Computed values

cubic HoBe13 in Fm-3c by r²SCAN → unscreened plasma energy of the conduction electrons 4.24 eV, lowest plasmon frequency 17.75 eV, solar absorptivity of the opaque material 46 %, visible light transmission (VLT) through a 10 nm film 28 %, mean imaginary dielectric constant ε₂ due to interband transitions at wavelengths of 800 to 2500 nm 19
rhombohedral Ti2Mn3Co in R-3m by r²SCAN → unscreened plasma energy of the conduction electrons 3.37 eV, smallest eigenvalue of the unscreened plasma frequency tensor 3.27 eV, lowest plasmon frequency 9.39 eV, −ε′/ε″ (633 nm) 0.08, solar absorptivity of the opaque material 41 %, visible light transmission (VLT) through a 10 nm film 20 %
orthorhombic Cu2BSe3 in Cmc2_1 by r²SCAN → unscreened plasma energy of the conduction electrons 2.52 eV, smallest eigenvalue of the unscreened plasma frequency tensor 2.05 eV, lowest plasmon frequency 18.97 eV, solar absorptivity of the opaque material 66 %, visible light transmission (VLT) through a 10 nm film 86 %, bandwidth of hyperbolic dispersion 0.00 eV
monoclinic Sc6As2P3S in C2/m by r²SCAN → unscreened plasma energy of the conduction electrons 3.48 eV, smallest eigenvalue of the unscreened plasma frequency tensor 3.40 eV, lowest plasmon frequency 17.95 eV, solar absorptivity of the opaque material 61 %, visible light transmission (VLT) through a 10 nm film 35 %, bandwidth of hyperbolic dispersion 0.00 eV